Computed values

Ni2In5Au3Ag2 (Imm2) by optPBE-vdW (remark: doubtful: it includes the strain energy of another functional's geometry) => mixing energy relative to NiAu4Ag and NiIn4Ag in the P4/mmm structure -52.81 meV per atom